First-principles data

With DFT (r2SCAN), we obtain for the (111) face of cubic TaN in Fm$\bar{3}$m, No. 225 (17.8 Å slab, cut between atomic planes 1.27 Å apart, with Ta outermost on one side and N on the other, reconstructed in a cell of 3.11 × 5.38 Å, on the side cut with N outermost, for the outermost N atom) (remark: in r2SCAN the structure is unstable, or nearly so, even before it's strained; may depend on the slab's thickness; the slab may have begun to change phase, so it may depend on the thickness; the clean faces are a reconstruction, which may need heat to form; the slab has begun to turn into another phase) a Bader charge of -1.48 e and a closest N-Ta contact of 1.943 Å.

With DFT (r2SCAN), we obtain for the (100) face of orthorhombic Si$_2$N$_2$O in Cmc2$_1$, No. 36 (sinoite structure, axes c < b < a, 17.8 Å slab, a cut that shares one atomic plane's atoms between the two sides, with O outermost on both sides, reconstructed in a cell of 7.33 × 7.33 Å at 97°, on one of the slab's two faces, for the Si atom 1.23 Å below the outermost atom) (remark: may depend on the slab's thickness; the clean faces are a reconstruction, which may need heat to form; the slab may have begun to change phase, so it may depend on the thickness) a Bader charge of 3.09 e and a closest Si-O contact of 1.688 Å.

With DFT (r2SCAN), we obtain for the (210) face of cubic Mo in Im$\bar{3}$m, No. 229 (Mo site 1.19 Å under the highest surface atom, stepped slab, 15.5 Å thick, 3.15 × 14.09 Å² cell) (remark: r2SCAN probably overstates the clean faces' magnetism) a Bader charge of 0.02 e and a closest Mo–Mo separation of 2.547 Å.

With DFT (r2SCAN), we obtain for the (111) surface of BeSe in F-43m (20.9 Å slab, with a stepped cut in a cell of 7.31 × 7.31 Å at 60°, on one of the slab's two faces, for the Be atom 2.42 Å below the outermost atom) (remark: may depend on the slab's thickness) a Bader charge of 1.61 e and a closest Be-Se contact of 2.227 Å.